Calculated properties

Formula; Space group; System; Method; Remark; Result
clean m-ZrO₂(1̄11); -; "O atom (in CH3O; bonded to C, and to 2 Zr of the surface) of reacted SiMe3(OMe) (split into C3H9Si (on O) and CH3O (on Zr)), coverage 0.75 per nm²"; PBEsol ΔSCF on r²SCAN+rVV10 geometries; "not checked against measurements; other products may be lower"; core-level O 1s binding-energy shift (relative to O bonded to C and Si in gaseous SiMe3(OMe)) -1.55 eV
gas-phase ion-pair formation e⁻ + CoFCl(tmeda) → CoF(tmeda)⁺ + Cl⁻ + e⁻; -; tmeda: tetramethylethylenediamine; r²SCAN-D4//ωB97X-D3(BJ); not checked against measurements; thermodynamic energy threshold E_thr at 0 K 6.25 eV
a-InGaO (In:Ga = 1:5); -; "Ga atom (bonded to 4 O; 3.35 Å from the defect) at interstitial H (charge -1; as a hydroxyl; nearest metals Ga at 2.6 Å, In at 2.7 Å, Ga at 2.8 Å, Ga at 2.9 Å and Ga at 3.2 Å)"; DFT-r2SCAN; "not checked against measurements; a learned potential made the glass; metals trap two of the electrons, and in HSE06 such forms are almost never as stable as charge +1; includes a lasting rearrangement of the glass; without the cell's charged background, about 0.2 eV higher per unit of positive charge; with the core hole its sign may differ"; "initial-state Ga 1s core-level binding energy shift relative to the Ga average in the defect-free film 0.41 eV; defect-induced initial-state shift in the Ga 1s binding energy of the same atom 0.10 eV"
gas-phase reaction MoOF4 + Si(NH2)4 → Mo(NHSi(NH2)3)(OH)F4; -; "second reactant: a molecular model of an amino group; surface modeled: silicon nitride"; ωB97X-D3(BJ); "the new group bends back onto the metal, which a surface may not allow; a species has a lower, rearranged form"; "ΔS of reaction at 1 bar and 298 K -180.0 J/(mol K); ΣZPE(products) − ΣZPE(reactants) 11.7 kJ/mol"
N on C's site with added H near the interface of SiO2 on the polar faces of 4H-SiC; -; 3.9 Å into the 4H-SiC from interface 1, the Si face, (0001), of 4H-SiC against SiO2; TASK; "one site in one model; a metastable level in HSE06; the passivant doesn't stay bonded at the defect; the same calculation in HSE06 missed its lab check"; ε(+1/0) − E_VBM, 4H-SiC 0.25 eV
one adsorbed Sb atom on an Rh(110) substrate; -; -; DFT-PBEsol; not checked against measurements; adsorption energy relative to the free atom (negative = bound) -5.777 eV
the gas-phase protolysis TaH3Cp2 + HBr → TaH2Cp2Br + H2; -; -; ωB97X-D3(BJ); -; "internuclear separation of the reacting Ta–H bond in the first reactant 1.77 Å; Mayer bond order of the first reactant's reacting tantalum–hydrogen bond 0.92; first reactant's Hirshfeld charge on tantalum 0.25 e; bond distance d(H–Br) (reactant 2, reacting bond) 1.42 Å; Mayer bond order in reactant 2 of the H–Br bond involved in the reaction 0.99"
wurtzite AlN; P63mc; Sc on Al's site next to a vacancy of Al, charge -2, spin 1/2, about C1 symmetry, nucleus: Sc with 5 N at 1.93 to 2.72 Å, part of the defect, 4.36 Å from the atom with the most spin; PBEsol on HSE06 geometries; transition-metal guests' couplings missed their lab check; "Fermi contact hyperfine coupling of ⁴⁵Sc -0.83 MHz; anisotropic hyperfine constant b of ⁴⁵Sc (A∥ = a + 2b) -0.36 MHz"
Zr on Nb's site in amorphous Ni60Nb40; -; mean over sites; RPBE on r²SCAN geometries; "the same calculation in r2SCAN missed its lab check; a learned potential made the glass; only 2 sites gave a value; sites were chosen for an easy hop of the host's atom"; activation energy of the vacancy hop relative to that of Nb itself (difference in barriers minus vacancy binding) -0.58 eV
substitutionally doped 2H-WSe₂ (P63/mmc, Cl on Se, site fraction 6.25%, N_Cl = 2.0×10²¹ cm⁻³); -; bulk layered crystal, periodic array of neutral dopants, at the undoped r2SCAN+rVV10 lattice, no spin-orbit coupling; HSE06 on r²SCAN+rVV10 geometries; not checked against measurements; "shift of the valence band maximum on doping, referenced to the host atomic cores -0.087 eV; unfolded spectral weight of the valence band maximum 96 %; Cl share of the VB edge 0.4 %; energy shift of the bottom of the conduction band on doping, with the cores of the host atoms lined up -0.256 eV; retained spectral weight at the conduction band minimum (CBM) 81 %; Cl contribution to the conduction band minimum 2.9 %"
Cr(CO)₄(NH₃) → Cr(CO)₃(NH₃) + CO (gas phase); -; -; r²SCAN-D4//ωB97X-D3(BJ); not checked against measurements; BDE at 0 K 1.76 eV
amorphous Ga-Zn oxide (Ga:Zn = 1:5); -; Ga atom (bonded to 4 O at 1.81 to 1.85 Å), defect-free, quenched sample 6; DFT-r2SCAN; "such values missed their lab check; a learned potential made the glass"; "⁷¹Ga C_Q 6.6 MHz; EFG asymmetry parameter η 0.47"
CH₂NH₂(ads) → CH₂NH(ads) + H(ads) on the Pt(111) surface; -; -; rev-vdW-DF2; -; "N-H bond length in the transition state (breaking bond) 1.69 Å; imaginary frequency of the transition state (magnitude, rigid slab) 626 cm⁻¹; net Bader charge on the adsorbate in the activated complex 0.04 e; zero-point energy correction to the forward activation energy -0.22 eV"
α-cristobalite SiO₂(101) with 4.9 Q³ silanols/nm²; -; "C atom (in a molecule with no bond to the surface; bonded to 2 H, C and P; one of 3 alike) of intact adsorbed PEt3, coverage 0.61 per nm²"; r²SCAN on r²SCAN+rVV10 geometries; -; "ground-state Bader charge of C -0.54 e; C Bader charge (core-hole state, incl. hole charge) -1.32 e; change in adsorbate Bader electron population from the ground state to the core-hole state (overestimates electron transfer) 0.07; peak-to-peak variation of the initial-state carbon 1s shift among like atoms 0.20 eV"
amorphous In-Ga-Zn-O (In:Ga:Zn = 2:3:1); -; Ga atom (bonded to 4 O at 1.81 to 1.90 Å), defect-free, quenched sample 7; HSE06 on r²SCAN geometries; "such values missed their lab check; a learned potential made the glass"; ⁷¹Ga C_Q -21.6 MHz
hydroxylated wurtzite ZnO(0001), with 5.6 bridging OH per nm²; -; recoil ejection of Zn from the surface, kick along the outward normal to the Zn atom, which has 4 Zn-O bonds to the surface and lies 2.37 Å below the highest atom, 1.08 nm² cell at 0 K, one trajectory after a recoil of 12.24 eV, the departing fragment being the kicked atoms with any ligands that hung on them, less any that have broken away; r²SCAN molecular dynamics; -; "kinetic energy of the leaving fragment in the normal direction, t = 8.8 fs 11.29 eV; kinetic energy of the leaving fragment in the normal direction, t = 17.8 fs 8.71 eV; kinetic energy of the leaving fragment in the normal direction, t = 28.23 fs 6.36 eV; kinetic energy of the leaving fragment in the normal direction, t = 41.73 fs 4.54 eV; kinetic energy of the leaving fragment in the normal direction, t = 56.73 fs 3.44 eV; kinetic energy of the leaving fragment in the normal direction, t = 73.23 fs 2.67 eV"